Computed values

At the r2SCAN+SOC level, beta-MoGe2 [I4/mmm] shows a density of states within about 0.4 eV of the Fermi level of 0.201 states/eV per atom. According to MS-B86bl, Ta substituting for Ni in Ni3C [R-3c] (16.7% Ta) (remark: doubtful: the average over energy may be far from the value at the Fermi level itself, and can even change the other way) has a density of states within about 0.4 eV of the Fermi level of 0.553 states/eV per atom.